Simulation summary

CaYRhGa [Amm2] by r²SCAN -> formation energy -0.66 eV atom⁻¹
U3Si2C2 [I4/mmm], point defect H_i⁰, 35-atom simulation cell, with respect to the elemental phases by GGA-PBEsol -> defect formation energy 0.17 eV
(110)-oriented V5W4Ru surface [P4/mmm], 8.6 Å slab by AM05 (remark: doubtful: it includes the strain energy of another functional's geometry) -> γ_surf 3.38 J/m2
CaNiGa2 [Cmcm], (110) surface, 7.4 Å film by HSE (remark: doubtful: it includes the strain energy of another functional's geometry) -> γ_surf 1.16 J/m2
ditungsten trinitride [Cm], point defect Mo_W (site 1 of 3), 1/12 substitution by HSE (remark: doubtful: it includes the strain energy of another functional's geometry) -> energy of substitution -0.06 eV
RbAg3Se2 [C2/m] by revTPSS (remark: doubtful: the gap is so narrow that the bands may be crossed or inverted) -> calculated band gap 0.12 eV
MgLa3Pt2AuIn2 [Amm2], point defect Hg_In, 1/8 substitution by HSE -> energy of substitution 0.22 eV
Ba3Zr2TaO9 [P-3m1], point defect Hf_Zr, 1/4 substitution by PET-OMat-S (machine-learned potential) -> energy of substitution -0.30 eV
Fe4Ir7Ni [P-3m1] by OFR2 (remark: doubtful) -> density of electronic states g(E) within roughly 0.4 eV on either side of the Fermi level 1.034 states/eV per atom, spin polarization ratio near the Fermi energy 5.81 %, largest single-site spin moment (m_max) 2.557 μ_B
Pd2NiGe4 [R-3m] by GGA-PBEsol -> bulk modulus B 129 GPa
MgNbZn2 [P4/mmm], neutral Zn vacancy, 32-atom cell, from the pure elements by vdW-DF-cx (remark: doubtful: it includes the strain energy of another functional's geometry) -> defect formation energy 1.54 eV
MgMoFe4 [F-43m], point defect Mo_Fe⁰, periodic cell with 24 atoms by GGA-PBEsol (remark: doubtful) -> density of electronic states g(E) within roughly 0.4 eV on either side of the Fermi level 1.020 states/eV per atom, spin polarization ratio near the Fermi energy -6.49 %, net spin magnetization integrated over the cell 19.89 μ_B, largest single-site spin moment (m_max) 1.583 μ_B